First-principles data

CuInSn (space group P4_2/mmc), (101) slab, film thickness 14.6 Å / HSE12 / work function φ 4.23 eV
AgAl (space group Pmmn), (001) slab, film thickness 9.4 Å / TM / work function φ 4.11 eV